Calculated properties

Al1 H1 O3 Sr2 (I4mm), +3% biaxial strain in (110), no Poisson relaxation by SevenNet-0 (machine-learned potential) => energy difference ΔE with respect to the unstrained lattice 14.55 meV atom⁻¹, mean in-plane stress (negative in compression) 5.401 GPa
magnesium carbodiimide (R3̄m), +2% biaxial strain in (0001), no Poisson relaxation by WC => energy difference ΔE with respect to the unstrained lattice 4.527 meV atom⁻¹, mean in-plane stress (negative in compression) 3.510 GPa
3R-tungsten(IV) selenide, biaxially strained by +1% in the (0001) plane by vdW-DF2 => energy difference ΔE with respect to the unstrained lattice 2.477 meV atom⁻¹, mean in-plane stress (negative in compression) 1.697 GPa
Ba1 Ga1 (R3̄m), -3% [112̄0] uniaxial strain by PET-OMat-S (machine-learned potential) => energy difference ΔE with respect to the unstrained lattice 5.249 meV atom⁻¹, axial stress under uniaxial loading (tensile positive) -1.411 GPa
α-tungsten diphosphide, biaxially strained by +1.5% in the (100) plane by PET-OMat-S (machine-learned potential) => energy difference ΔE with respect to the unstrained lattice 6.950 meV atom⁻¹, mean in-plane stress (negative in compression) 4.887 GPa
Cl2 F1 Rb1 (P4/mmm), -0.5% [100] uniaxial strain by vdW-DF-C09 => energy difference ΔE with respect to the unstrained lattice 0.044 meV atom⁻¹, axial stress under uniaxial loading (tensile positive) -0.113 GPa
AgAlTe2 (I-42d), +1.6% biaxial strain in the (110) plane, other dimensions held by DFT-PBEsol => energy difference ΔE with respect to the unstrained lattice 5.219 meV atom⁻¹, mean in-plane stress (negative in compression) 1.689 GPa
burnt lime, shear strain of +1.8% between the [110] and [001] directions by DFT-r2SCAN => energy difference ΔE with respect to the unstrained lattice 1.106 meV atom⁻¹, shearing stress (τ) 1.429 GPa
ordered In₀.₈Al₀.₂P₀.₂As₀.₈ (Imm2), [100] axis strained by +3%, remaining dimensions unchanged by r²SCAN+D4 => energy difference ΔE with respect to the unstrained lattice 8.230 meV atom⁻¹, axial stress under uniaxial loading (tensile positive) 3.242 GPa
InSbSeTe2 (C2/m), +3% uniaxial strain along [010] by BEEF-vdW => energy difference ΔE with respect to the unstrained lattice 3.828 meV atom⁻¹, axial stress under uniaxial loading (tensile positive) 1.227 GPa
Al1 F6 Rh1 (R3̄), -3% [11̄00] uniaxial strain by DFT-r2SCAN => energy difference ΔE with respect to the unstrained lattice 2.361 meV atom⁻¹, axial stress under uniaxial loading (tensile positive) -2.325 GPa
Ag2 Au3 (C2/m), biaxially strained by -2.4% in the (001) plane by DFT-PBEsol (remark: doubtful) => energy difference ΔE with respect to the unstrained lattice 7.759 meV atom⁻¹
Co2GaGe (Fm-3m), +3% biaxial strain in the (001) plane by MACE-MPA-0 (machine-learned potential) => energy difference ΔE with respect to the unstrained lattice 11.21 meV atom⁻¹, mean in-plane stress (negative in compression) 5.228 GPa
GaAl2P3 (Imm2), +2% biaxial strain in the (001) plane by PET-MAD-S 1.6 (machine-learned potential) => energy difference ΔE with respect to the unstrained lattice 6.133 meV atom⁻¹, mean in-plane stress (negative in compression) 2.353 GPa
As1 H1 Sr1 (P2₁/m), biaxially strained by -0.8% in the (010) plane by LAK => energy difference ΔE with respect to the unstrained lattice 0.701 meV atom⁻¹, mean in-plane stress (negative in compression) -0.595 GPa
ScTaO4 (I-4m2), -1.5% uniaxial strain along [001] by DFT (LDA) => energy difference ΔE with respect to the unstrained lattice 1.431 meV atom⁻¹, axial stress under uniaxial loading (tensile positive) -2.052 GPa
Rb1 S2 Y1 (P6₃/mmc), biaxially strained by +1.5% in the (101̄0) plane by PET-OMat-S (machine-learned potential) => energy difference ΔE with respect to the unstrained lattice 3.206 meV atom⁻¹, mean in-plane stress (negative in compression) 1.219 GPa
ordered AlP₀.₇₅Sb₀.₂₅ (Amm2), -1.2% [100] uniaxial strain by GFN1-xTB (tight binding) => energy difference ΔE with respect to the unstrained lattice 0.974 meV atom⁻¹, axial stress under uniaxial loading (tensile positive) -1.188 GPa
BeZn3Te4 (P-4m2), +2.4% biaxial strain in the (100) plane, other dimensions held by DFT (LDA) => energy difference ΔE with respect to the unstrained lattice 11.51 meV atom⁻¹, mean in-plane stress (negative in compression) 2.940 GPa
La3 S6 Y1 (P3m1), biaxially strained by -0.5% in the (112̄0) plane by GAM => energy difference ΔE with respect to the unstrained lattice 0.422 meV atom⁻¹, mean in-plane stress (negative in compression) -0.287 GPa
Sb2S2Se (R-3m), -2.25% biaxial strain in the (0001) plane, other dimensions held by r²SCAN+rVV10 (remark: doubtful) => energy difference ΔE with respect to the unstrained lattice 10.99 meV atom⁻¹
Al4 N3 P1 (Pm), biaxially strained by -1.5% in the (001) plane by DFT-r2SCAN => energy difference ΔE with respect to the unstrained lattice 5.483 meV atom⁻¹, mean in-plane stress (negative in compression) -4.752 GPa
Hf3TaO (Pm-3m), +4.5% uniaxial strain along [110] by PET-OMat-S (machine-learned potential) => energy difference ΔE with respect to the unstrained lattice 18.60 meV atom⁻¹, axial stress under uniaxial loading (tensile positive) 7.360 GPa
ordered In₀.₅Ga₀.₅S₀.₇₅Se₀.₂₅ (R3m), +2% biaxial strain in (0001), no Poisson relaxation by r²SCAN+D3(BJ) => energy difference ΔE with respect to the unstrained lattice 7.038 meV atom⁻¹, mean in-plane stress (negative in compression) 2.183 GPa
Ge1 O8 P2 Sr1 (C2/m), -1% [010] uniaxial strain by MACE-MPA-0+D3(BJ) (machine-learned potential) => energy difference ΔE with respect to the unstrained lattice 0.815 meV atom⁻¹, axial stress under uniaxial loading (tensile positive) -2.105 GPa
trinickel carbide (R3̄c), [112̄0] axis strained by +2%, remaining dimensions unchanged by MACE-MPA-0 (machine-learned potential) => energy difference ΔE with respect to the unstrained lattice 3.596 meV atom⁻¹, axial stress under uniaxial loading (tensile positive) 5.750 GPa
Cs1 I6 In2 La1 (R3), biaxially strained by +1.6% in the (0001) plane by DFT (LDA) => energy difference ΔE with respect to the unstrained lattice 1.019 meV atom⁻¹, mean in-plane stress (negative in compression) 0.223 GPa
Bi1 In1 O4 (Cmmm), biaxially strained by +0.75% in the (001) plane by DFT-PBEsol => energy difference ΔE with respect to the unstrained lattice 0.984 meV atom⁻¹, mean in-plane stress (negative in compression) 1.552 GPa
As2 Ge1 Te4 (R3̄m), biaxially strained by +1.2% in the (0001) plane by r²SCAN+rVV10 => energy difference ΔE with respect to the unstrained lattice 2.377 meV atom⁻¹, mean in-plane stress (negative in compression) 1.122 GPa
CdHg4SeTe4 (R3m), +3% biaxial strain in the (11-20) plane by DFT (LDA) => energy difference ΔE with respect to the unstrained lattice 13.44 meV atom⁻¹, mean in-plane stress (negative in compression) 2.210 GPa
distrontium stannate (Cmce), -3% biaxial strain in (100), no Poisson relaxation by rigid-ion Morse (force field) (remark: doubtful) => energy difference ΔE with respect to the unstrained lattice 24.46 meV atom⁻¹, mean in-plane stress (negative in compression) -9.425 GPa
rock-salt strontium monoxide (Fm3̄m), +2.4% biaxial strain in (110), no Poisson relaxation by PET-OMAD-S (machine-learned potential) => energy difference ΔE with respect to the unstrained lattice 12.40 meV atom⁻¹, mean in-plane stress (negative in compression) 4.684 GPa